DFT results

| crystal | system | method | remark | result |
|---|---|---|---|---|
| N_C + H near the 4H-SiC/SiO2 interface (polar faces) | distance from interface 1 3.9 Å, within 4H-SiC, (0001) Si-face in contact with SiO2 | DFT-r2SCAN | one site in one model; the passivant doesn't stay bonded at the defect; its depth differs with its charge; not checked against measurements | binding energy (positive if bound) relative to a free H atom (Fermi level at the VBM of 4H-SiC) 1.03 eV |
| N_O + H near the interface of amorphous SiO2 on amorphous InGaZnO4 | in the amorphous InGaZnO4, 3.0 Å away from interface 1 | DFT-HSE06 | one site in one model; includes a wider rearrangement of the stack; an unsure charge correction; its depth differs with its charge; the passivant doesn't stay bonded at the defect; not checked against measurements | binding energy (positive if bound) relative to a free H atom (charge +3 before and after) 2.76 eV |